Calculated properties

Sn substituting for As (next to 3 Hf and 3 Ta) in HfTa3C2As2 in P3m1 (1 in 8) was studied in DFT-HSE06, where its substitution energy equals 2.07 eV.
Mo replacing Co (MoCo) in hexagonal Co$_{3}$Si (cobalt silicide) in P6$_{3}$/mmc, No. 194 (1 in 18) was studied in DFT-HSE06, where its substitution energy equals 0.01 eV.
Within DFT-HSE06, P substituting for Te (site 2 of 5) in Pb5Cd2Se2Te5 in Cm (1 in 15) (remark: doubtful: it includes the strain energy of another functional's geometry) is found to have a substitution energy of 1.67 eV.
Within MACE-MPA-0 (machine-learned potential), P substituting for C in Hf2ZnC in P63/mmc (1 in 8) is found to have a substitution energy of 0.81 eV.
Si replacing Ga (SiGa) in rhombohedral Ta$_{5}$Ga$_{2}$C$_{3}$ (tantalum gallium carbide) in R-3m, No. 166 (1 in 8) was studied in PET-OMat-S (machine-learned potential), where its substitution energy equals 0.11 eV.
Within MACE-MPA-0 (machine-learned potential), W substituting for Ti (site 2 of 3) in Ti4Mo3Al9 in P4/mmm (1 in 8) is found to have a substitution energy of 1.18 eV.
Within PET-OMAD-S (machine-learned potential), vanadium replacing Hf (14-fold site) in monoclinic Hf$_{4}$NiGe$_{4}$ (hafnium nickel germanide) in C2/m, No. 12 (1 in 12) is found to have a substitution energy of 1.49 eV.
Within PET-MAD-S 1.6 (machine-learned potential), Ag replacing Ti (AgTi) (site 2 of 3) in trigonal Ti$_{3}$TaAl$_{2}$C$_{2}$ (titanium tantalum aluminum carbide) in P3m1, No. 156 (1 in 12) is found to have a substitution energy of 3.78 eV.
Within MS-B86bl, Sb replacing P (SbP) in tetragonal Ba$_{4}$P$_{2}$S in I4$_{1}$/amd, No. 141 (1 in 8) (remark: doubtful: it includes the strain energy of another functional's geometry) is found to have a substitution energy of 0.41 eV.
Ge replacing Sn (GeSn) in trigonal SnSb$_{11}$ (tin antimonide) in P3m1, No. 156 (1 in 4) was studied in DFT-r2SCAN, where its substitution energy equals 0.30 eV.
Within DFT-r2SCAN, Zr replacing vanadium (Zr$_{\mathrm{V}}$) in orthorhombic NaCaVO$_{4}$ (sodium calcium vanadium oxide) in Cmcm, No. 63 (1 in 4) (remark: doubtful) is found to have a substitution energy of 1.93 eV.
Within DFT-PBEsol, La substituting for Ba in Ba3SrAs in R-3m (1 in 21) is found to have a substitution energy of 0.32 eV.
Sc substituting for Zr in Zr3TiWSi3 in P-6c2 (1 in 12) was studied in DFT-PBEsol, where its substitution energy equals 0.02 eV.
Within PET-OMat-S (machine-learned potential), Ag replacing Pt (AgPt) in sudovikovite (platinum diselenide) (1 in 9) (remark: doubtful: it includes the strain energy of another functional's geometry) is found to have a substitution energy of 1.63 eV.
Within PET-OMAD-S (machine-learned potential), Zr replacing Ta (ZrTa) in trigonal intermetallic TaNbW$_{4}$ in P-3m1, No. 164 (1 in 6) is found to have a substitution energy of 0.63 eV.
Te substituting for Zr in ZrSe3 in P21/m (1 in 8) was studied in DFT-r2SCAN (remark: doubtful: it includes the strain energy of another functional's geometry), where its substitution energy equals 5.69 eV.
Within DFT-HSE06, Lu substituting for Sr in Sr-åkermanite (Sr2MgSi2O7) in P-421m (1 in 8) (remark: doubtful: it includes the strain energy of another functional's geometry) is found to have a substitution energy of 2.39 eV.
Cd substituting for Al in InAlPAs in I212121 (1 in 8) was studied in r²SCAN+D3(BJ)-ATM, where its substitution energy equals 1.84 eV.
Cd replacing Ag (CdAg) in tetragonal intermetallic Au$_{2}$AgSn in P4/mmm, No. 123 (1 in 8) was studied in DFT-PBEsol, where its substitution energy equals -0.14 eV.
Within PET-OMat-S (machine-learned potential), Bi replacing Mo (BiMo) in rhombohedral Ti$_{4}$MoC$_{4}$N in R-3m, No. 166 (1 in 4) is found to have a substitution energy of 8.11 eV.
Co replacing Al (CoAl) (12-fold site) in hexagonal intermetallic Mn$_{3}$Al$_{10}$ in P6$_{3}$/mmc, No. 194 (1 in 20) was studied in vdW-DF2 (remark: doubtful: it includes the strain energy of another functional's geometry), where its substitution energy equals 0.09 eV.
Within DFT-PBEsol, Cl replacing O (ClO) (next to 1 Ru) in 6H-Ba$_{3}$CaRu$_{2}$O$_{9}$ (1 in 18) (remark: not the ground state) is found to have a substitution energy of 1.16 eV.
Within vdW-DF-cx, a substitutional Y atom (YSn) in alpha-tin in Fd-3m, No. 227 (1 in 32) (remark: doubtful) is found to have a substitution energy of 0.94 eV.
Within PET-OMat-S (machine-learned potential), V substituting for Ti in Ti2Rh4Ni2B in I4/mmm (1 in 8) is found to have a substitution energy of 1.54 eV.
Hg replacing In (HgIn) (14-fold site) in rhombohedral intermetallic Ca$_{4}$MgIn$_{3}$ in R-3m, No. 166 (1 in 12) was studied in DFT-HSE06, where its substitution energy equals -0.03 eV.
Within DFT-r2SCAN, Pb replacing Ge (PbGe) in tetragonal Sn$_{4}$GeSe$_{5}$ in I4, No. 79 (1 in 4) is found to have a substitution energy of -1.04 eV.
Within AM05, Si replacing Ru (SiRu) in tetragonal intermetallic RuAl$_{2}$ in I4/mmm, No. 139 (1 in 9) (remark: doubtful: it includes the strain energy of another functional's geometry) is found to have a substitution energy of 3.20 eV.
Within r²SCAN+rVV10, Cu replacing Fe (CuFe) in tetragonal Fe$_{2}$AlSi (iron aluminum silicide) in P4/mmm, No. 123 (1 in 16) (remark: doubtful: it includes the strain energy of another functional's geometry) is found to have a substitution energy of -0.02 eV.
Within DFT (LDA), Cd substituting for Ga in SrPtGa in P63/mmc (1 in 8) (remark: doubtful: it includes the strain energy of another functional's geometry) is found to have a substitution energy of 0.68 eV.
Zn replacing Cu (ZnCu) in orthorhombic CuPSe in Pnma, No. 62 (1 in 8) was studied in PET-OMat-S (machine-learned potential), where its substitution energy equals -0.28 eV.
Ti substituting for Y in LaYRu2Si2 in P4mm (1 in 4) was studied in rMS-RPBEl (remark: doubtful: it includes the strain energy of another functional's geometry), where its substitution energy equals 0.86 eV.
S replacing O (SO) in tetragonal SrAgO$_{2}$ (strontium silver oxide) in P4/mmm, No. 123 (1 in 16) was studied in DFT-PBEsol, where its substitution energy equals 2.02 eV.